Computed values

crystal & system & functional & remark & result \\
\hline
amorphous Si$_3$N$_4$, surface groups: 4.3 NH$_2$/nm² + 4.3 NH/nm² & reaction N-H* + SiMe2(NMe2)2 → N-SiMe2(NMe2)* + HNMe2 (SiMe2(NMe2)2 = bis(dimethylamino)dimethylsilane), 1.16 nm² cell & ωB97M-V//r2SCAN+rVV10 & r2SCAN+rVV10 missed its lab check on barriers; its edge-sharing tetrahedra may be unusually reactive; one patch of a glass that a learned potential made; the slab has a lower form & activation energy from the adsorbed state 1.49 eV; apparent activation energy relative to the separated reactants 0.62 eV \\
Si(100)-(2×1), with one Cl on each dimer atom & etch step (*O)2(*SiCl)SiCl + HCl(g) → (*O)2SiCl2 + *SiHCl (HCl breaking the Si-Si dimer bond; O inserted in two of its back bonds), 1.18 nm² cell & ωB97M-V//r2SCAN+rVV10 with a CCSD(T) cluster correction & r2SCAN+rVV10 missed its lab check on barriers & activation barrier relative to the adsorbed state 2.07 eV; E$_{TS}$ relative to the separated reactants 1.94 eV; reverse activation energy 2.80 eV; overall activation barrier (maximum energy increase from any state to a subsequent one) 2.07 eV \\
amorphous Al2O3 with 7.2 F per nm² & etch step HBr(g) → Br (on 1 Al) + H (on 1 O) (HBr splitting its H-Br bond, starting over Al and O), 1.11 nm² cell & rev-vdW-DF2//r2SCAN+rVV10 & not checked against measurements; a lower path may exist; a surface atom is also pulled from its site; one patch of a glass that a learned potential made; the surface is metastable, as it has a lower form & activation barrier relative to the adsorbed reactants 0.38 eV; E$_{TS}$ (relative to separated reactants) -0.23 eV \\
α-cristobalite SiO2(101) with 4.9 single silanols per nm² & reaction O-SiMe3* + InMe3 → O-InMe2* + SiMe4 (inhibitor's displacement; following O-H* + SiMe3(NMe2) → O-SiMe3* + HNMe2; the grafted Si is bonded to one O of the surface), 1.63 nm² cell & rev-vdW-DF2//r2SCAN+rVV10 & not checked against measurements & activation barrier relative to the adsorbed state 2.11 eV; TS energy vs. separated reactants 1.34 eV; reverse reaction barrier relative to the adsorbed product state 2.01 eV; energetic span of the reaction path, desorption included (largest rise from any state to a later one) 2.11 eV \\
bare Ge(001)-2×1 surface & reaction SiH2Cl2(g) → SiHCl2* + H* (dissociative adsorption; SiHCl2 goes to the Ge atom and H to the Si atom) at the two atoms of one dimer (bare Ge and bare Si), 2.56 nm² cell & RPBE//r2SCAN+rVV10 & r2SCAN+rVV10 missed its lab check on barriers & activation barrier relative to the adsorbed state 0.26 eV; TS energy vs. separated reactants 0.67 eV; reverse activation energy 1.74 eV; effective energy barrier (largest climb from any state to any later state on the path) 0.67 eV \\
4H-SiC(0001) with single-bilayer steps and hydrogen passivation everywhere but the reaction site & reaction SiH3* → SiH2* + H* (decomposition of an adsorbed fragment; the group's H moves to a surface C atom that is two bonds from its site) at two neighbouring atoms of a step's edge (C-SiH3 and bare C), 2.62 nm² cell & RPBE//r2SCAN+rVV10 & r2SCAN+rVV10 missed its lab check on barriers & activation energy E$_a$ 0.64 eV; reverse activation energy 1.37 eV \\
bare amorphous HfO2 & etch step *OH + *OH → *O + H2O(g) (H2O forming from OH and a neighbouring OH; once the site has reacted with 2 HCl), 1.19 nm² cell & HSE06-D3(BJ)//r2SCAN+rVV10 & not checked against measurements; one patch of a glass that a learned potential made; the initial surface may have a lower form & energy barrier 1.22 eV; activation energy of the reverse reaction, measured from the adsorbed products 0.29 eV \\
BSG (Si$_{30}$B$_8$O$_{72}$, B:Si = 4:15) & reaction Si-O + H2O → Si-OH + H-O of one molecule with one Si-O bond, at the bond with the lowest transition state found & r2SCAN on r2SCAN+rVV10 geometries & barely checked against measurements; the glass is a bond-switching model; probably about 0.2 eV too low, to judge by coupled cluster on molecules & activation energy E$_a$ from the lowest-energy pre-reaction state at the bond 0.56 eV \\
bare Ru(0001) surface & reaction RuO4 → RuO3* + O* at a full inhibitor layer of acetic acid (bound by AcOH → C2H3O2* + ½ H2; 7.6 per nm²), less one molecule per cell,, 1.57 nm² cell & rev-vdW-DF2//r2SCAN+rVV10 & not checked against measurements; its electronic state is in doubt & activation energy from the adsorbed state 0.70 eV \\
NH$_2$/NH$_3$-terminated AlN(0001), with NH$_2$ on 3/4 and NH$_3$ on 1/4 of the topmost Al atoms & reaction N-H* + Si(nPr)(OMe)3 → N-Si(nPr)(OMe)2* + MeOH (Si(nPr)(OMe)3 = trimethoxy(propyl)silane), 1.00 nm² cell & ωB97M-V//r2SCAN+rVV10 & r2SCAN+rVV10 missed its lab check on barriers; a higher saddle may lie on the way; the polar slab has an unscreened field & activation energy from the adsorbed state 1.73 eV; apparent activation energy relative to the separated reactants 0.82 eV \\
hydroxylated (111) surface of bixbyite-type Y$_2$O$_3$, bearing 3.1 bridging OH groups per square nanometre & reaction OH* + EtSH → SEt* + H2O (surface group's replacement), 1.94 nm² cell & HSE06-D3(BJ)//r2SCAN+rVV10 & not checked against measurements; the product isn't quite the equation's; the saddle may be that of another motion & activation barrier relative to the adsorbed state 0.12 eV; TS energy vs. separated reactants -0.86 eV; reverse reaction barrier relative to the adsorbed product state 0.22 eV; energetic span of the reaction path, desorption included (largest rise from any state to a later one) 0.55 eV \\
clean Ge(111)-2x2, adatom model & reaction Si2H6(g) → SiH3* + SiH3* (dissociative adsorption; SiH3 goes to the Ge adatom and SiH3 to the Ge rest atom) at an adatom and the nearest rest atom (bare Ge and bare Ge), 1.66 nm² cell & rev-vdW-DF2//r2SCAN+rVV10 & r2SCAN+rVV10 missed its lab check on barriers & activation barrier relative to the adsorbed state 0.90 eV; TS energy vs. separated reactants 0.55 eV; reverse activation energy 1.52 eV; effective energy barrier (largest climb from any state to any later state on the path) 0.90 eV \\